otherwise uncovered (110) surface of GaAs, reaction Cl* → Cl(g) (desorption of a radical) at a surface Ga atom, a neighbouring As bears nothing, 1.35 nm² cell; r2SCAN+rVV10; length of the Ga-Cl bond before it breaks 2.20 Å